DFT results

When Ni3In2Ge (space group P6/mmm) is calculated with PBEsol, the formation energy per atom is -0.2 eV atom⁻¹.

When InAl2PSb2 (space group P3m1) is calculated with WC (remark: doubtful: it includes the strain energy of another functional's geometry), the formation energy per atom is -0.1 eV atom⁻¹.

We ran HSE06 on AlSbO4 (space group P21) and found that its formation energy per atom is -1.9 eV atom⁻¹.

We ran OFR2 on hexagonal Ag$_4$V$_3$ (space group P6/mmm, no. 191) and found that its formation energy per atom is 0.3 eV atom⁻¹.

When ZrMoN (space group P4/nmm) is calculated with PET-MAD-S 1.6 (machine-learned potential), the formation energy per atom is -1.3 eV atom⁻¹.

When monoclinic AsIn$_3$PSb (space group Cm, no. 8) is calculated with r2SCAN+SOC, the formation energy per atom is -0.3 eV atom⁻¹.

Experiment gives NaN3 (R-3m) a formation enthalpy of 21.7 kJ/mol (298.15 K). We ran SevenNet-0 (machine-learned potential) on rhombohedral sodium azide and found that its formation energy per atom is -0.2 eV atom⁻¹.

When monoclinic Mg$_4$S$_3$Se$_2$Zn (space group Cm, no. 8) is calculated with BLYP, the formation energy per atom is -1.4 eV atom⁻¹.